Calculated properties

Q: What does PBEsol give for TaMoCo<sub>5</sub>Pt (space group P1)?
A: The net magnetization is 0.22 Bohr magnetons per atom.